Calculated properties

formula; symmetry; system; functional; result; experiment
WSeTe; Pm; -; PBE+D3(BJ); "mass per unit volume 9.426 g/cm^3; mean nearest-neighbour (NN) spacing 2.636 angstrom; a-axis lattice constant 6.095 angstrom; cell parameter along the b axis 3.369 angstrom; c lattice constant 13.46 angstrom; ∠(a, c) of the conventional cell 95.23 degrees"; -
ordered TaGe0.5Sn0.5; P3m1; -; DFT (PBEsol); "mass per unit volume 10.46 g/cm^3; mean nearest-neighbour (NN) spacing 2.677 angstrom; a-axis lattice constant 4.274 angstrom; c lattice constant 5.553 angstrom; ⟨d⟩ from the Ta site to its 4 NNs 2.761 angstrom"; -
NiCo2Si6; Immm; -; DFT (PBEsol); "mass per unit volume 5.059 g/cm^3; mean nearest-neighbour (NN) spacing 2.297 angstrom; a-axis lattice constant 3.767 angstrom; cell parameter along the b axis 5.327 angstrom; c lattice constant 11.29 angstrom; ⟨d⟩ from the Ni site to its 8 NNs 2.323 angstrom"; -
Sr; Im-3m; (001) plane strained biaxially by -0.8%; DFT (PBEsol); "mass per unit volume 2.851 g/cm^3; mean nearest-neighbour (NN) spacing 4.048 angstrom; shortest Sr–neighbor distance in the first coordination shell 4.048 angstrom; largest Sr–ligand distance in the first coordination shell 4.048 angstrom; lattice strain Δd/d_0 of the (001) planes 1.364 %"; unstrained Sr (γ, bcc, Im-3m): density 2.52 g/cm³ (high-temperature phase, actual measurement temperature unclear)
RuMo3Si8; Cmmm; -; DFT (PBEsol); "mass per unit volume 5.670 g/cm^3; mean nearest-neighbour (NN) spacing 2.484 angstrom; a-axis lattice constant 6.849 angstrom; cell parameter along the b axis 14.82 angstrom; c lattice constant 3.540 angstrom; ⟨d⟩ from the Mo site to its 8 NNs 2.555 angstrom"; -
LaLuGa2S6; P4/mmm; -; DFT (PBEsol); "mass per unit volume 5.288 g/cm^3; mean nearest-neighbour (NN) spacing 2.511 angstrom; a-axis lattice constant 4.670 angstrom; c lattice constant 9.298 angstrom; ⟨d⟩ from the Lu site to its 12 NNs 3.196 angstrom"; -
YAl2InN4; Cmmm; -; DFT (PBE); "mass per unit volume 5.622 g/cm^3; mean nearest-neighbour (NN) spacing 2.240 angstrom; a-axis lattice constant 6.375 angstrom; cell parameter along the b axis 8.989 angstrom; c lattice constant 3.233 angstrom; ⟨d⟩ from the In site to its 6 NNs 2.242 angstrom"; -
CsNiAs2Te7; C2; -; DFT (PBE); "mass per unit volume 5.155 g/cm^3; mean nearest-neighbour (NN) spacing 2.776 angstrom; a-axis lattice constant 11.03 angstrom; cell parameter along the b axis 10.07 angstrom; c lattice constant 7.363 angstrom; ∠(a, c) of the conventional cell 103.5 degrees"; -
Cd3Hg2S4Se; R3m; -; DFT (PBE); "mass per unit volume 5.776 g/cm^3; mean nearest-neighbour (NN) spacing 2.587 angstrom; a-axis lattice constant 4.253 angstrom; c lattice constant 52.05 angstrom; ⟨d⟩ from the Hg site to its 4 NNs 2.613 angstrom"; -
BaSb2; P6/mmm; -; r2SCAN meta-GGA; "mass per unit volume 5.753 g/cm^3; mean nearest-neighbour (NN) spacing 3.261 angstrom; a-axis lattice constant 5.170 angstrom; c lattice constant 4.748 angstrom; ⟨d⟩ from the Sb site to its 3 NNs 2.985 angstrom"; -
Ba2Hf2N3F3; P-4m2; -; DFT (PBE); "mass per unit volume 7.622 g/cm^3; mean nearest-neighbour (NN) spacing 2.302 angstrom; a-axis lattice constant 4.251 angstrom; c lattice constant 8.807 angstrom; ⟨d⟩ from the Hf site to its 6 NNs 2.167 angstrom"; -
ZrVS3Se; P3m1; -; PBE+D3(BJ); "mass per unit volume 4.440 g/cm^3; mean nearest-neighbour (NN) spacing 2.478 angstrom; a-axis lattice constant 3.474 angstrom; c lattice constant 11.36 angstrom; ⟨d⟩ from the V site to its 6 NNs 2.457 angstrom"; -